Simulation summary

compound; space group; case; functional; remark; result
monoclinic C18H10Cl2O2S2; #14; -; mTASK; -; mean electron effective mass 2.35 electron masses
monoclinic C10H2I2O2S2; #14; under 6 GPa pressure; DFT-LDA; -; calculated band gap 0.40 eV
C12H8O4S4; C2221; -1.2% biaxial strain in the (001) plane; rVV10; -; "energy relative to the unstrained cell 0.751 meV/atom; mean in-plane stress, positive in tension -0.987 GPa"
rhombohedral Y3ScO6; #148; +3% [0001] uniaxial strain; HSE06 hybrid DFT; -; volume 14.2 Å³ per atom
trigonal Zr2PdLi3Al2; #156; -; r2SCAN meta-GGA; -; formation energy -0.15 eV per atom
tetragonal Ag2AlGaSe4; #82; -; HSE06 hybrid DFT; -; calculated band gap 1.89 eV
cubic NbCo2Ge; #225; -; DFT (PBEsol); -; "density of states within about 0.2 eV of the Fermi level 1.186 states/eV per atom; mean Fermi velocity 1.680 10⁵ m/s; spin polarisation near the Fermi level -63.67 %; largest spin moment on one atom 0.771 μB"
tetragonal Al5P2As3; #119; under 1 GPa pressure; HLE17; -; median energy of the optical transitions 5.361 eV
InAl2As3; Imm2; +2% uniaxial strain along [001]; SevenNet-0 (machine-learned potential); -; volume 25.5 Å³ per atom
tetragonal Mn6ZnSiN2; #123; -; MACE-MPA-0 (machine-learned potential); -; lowest optical phonon at the zone centre (negative if imaginary) 98.14 cm⁻¹
monoclinic AgAlSiTe2Se2; #5; C2 site ordering, fraction of unlike pairs = 33%; PET-OMAD-S (machine-learned potential); -; energy relative to the C2 order with 100% unlike pairs 30.59 meV/atom
cubic V4N; #221; -; HSE06 hybrid DFT; -; formation energy -0.53 eV per atom
tetragonal GdHgAsO; #129; -; MACE-MPA-0 (machine-learned potential); -; bulk modulus 92 GPa
NbW2Ge2Si4; Fmm2; -; r2SCAN meta-GGA; -; bulk modulus 201 GPa
monoclinic C8H6Te2; #14; -; r²SCAN+D4; -; formation energy 0.18 eV per atom
WSnS2Se2; P-3m1; -; rVV10; without LO-TO splitting; highest zone-center phonon frequency 344 cm⁻¹
Zr6AlSi; P-6m2; -; PET-OMAD-S (machine-learned potential); -; lowest optical phonon at the zone centre (negative if imaginary) 76.84 cm⁻¹
V2Al; I4/mmm; -; DFT (PBEsol); -; elastic Debye temperature 598.4 K
AgZnPS2O2; C2; -; DD-RSH-CAM; -; calculated band gap 4.22 eV
trigonal Mg3Pb3Se5Te; #156; -; DFT (PBEsol); without LO-TO splitting; highest zone-center phonon frequency 282 cm⁻¹
cubic Zn2Pd6B; #225; at the lattice parameters of Mg2Pd6B; PET-MAD-S 1.6 (machine-learned potential); -; "shear modulus (Hill average) 48.90 GPa; Young's modulus (Hill average) 129.7 GPa; elastic constant C11 181.3 GPa; elastic constant C12 96.38 GPa; elastic constant C44 53.75 GPa; Poisson's ratio (Hill average) 0.327"
orthorhombic LaY2RhPd2Al3; #38; -; r2SCAN meta-GGA; -; "reflectance at 589 nm 51.00 %; refractive index at 589 nm 2.637; extinction coefficient at 589 nm 2.881; refractive index at 193 nm 1.123; extinction coefficient at 193 nm 1.907"
HfCrAl6; P4/mmm; -; PBEsol+DMFT; -; "largest lasting moment of a d shell in the paramagnet 1.804 μB; largest instantaneous moment of a d shell 2.574 μB"
Fe2ZnAl; I4/mmm; no spin; HSE06 hybrid DFT; -; density of states within about 0.4 eV of the Fermi level 0.536 states/eV per atom
L12 AgCu3; Pm-3m; -; HSE06 hybrid DFT; -; "longitudinal speed of sound in a polycrystal 4.287 km/s; transverse speed of sound in a polycrystal 2.124 km/s; elastic Debye temperature 298.1 K"
monoclinic MgMnO2; #11; shear strain of +2.25% between the [100] and [010] directions; DFT (PBEsol); doubtful: two programs disagree under PBEsol; hole mass (harmonic mean over directions) 5.640 m_e
orthorhombic Ni5Cu3; #65; -; r2SCAN meta-GGA; -; net magnetic moment 0.33 μB per atom
cubic Pd3Sn7; #229; -; MS2; -; density of states within about 0.4 eV of the Fermi level 0.516 states/eV per atom
SrZrO3; Cmcm; -; r2SCAN meta-GGA; -; calculated smallest direct gap 4.081 eV
V5Te4; I4/m; +2.25% shear strain between [001] and [110]; GAM; -; "density of states within about 0.2 eV of the Fermi level 0.729 states/eV per atom; spin polarisation near the Fermi level -6.67 %; largest spin moment on one atom 0.133 μB"
trigonal RaP2O6; #162; at the lattice parameters of RaAs2O6; DFT (PBEsol); -; "elastic constant C33 130.2 GPa; elastic constant C44 38.40 GPa; Poisson's ratio (Hill average) 0.175; longitudinal speed of sound in a polycrystal 5.348 km/s; transverse speed of sound in a polycrystal 3.358 km/s; elastic Debye temperature 455.9 K"
tetragonal UCoSb2; #129; -; DFT (PBEsol); not the ground state; bulk modulus 105 GPa